Simulation summary

| Compound | Symmetry | Case | Functional | Remark | Highest-frequency Γ mode without LO–TO splitting [cm-1] |
|---|---|---|---|---|---|
| Cd2HgSeTe2 | Cm | +3.38% shear strain between [001] and [010] | HSE06 | without LO-TO splitting | 172 |
| HfNbZn2 | Fm-3m | - | HSE06 | without LO-TO splitting | 194 |